Calculated properties

Task: estimate the r2SCAN+SOC result for a Bi atom occupying a vanadium lattice site (Bi_V) in V3S4 in No. 176 (1 in every 12 substituted).
Answer: density of states within about 0.4 eV of the Fermi level 0.472 states/eV per atom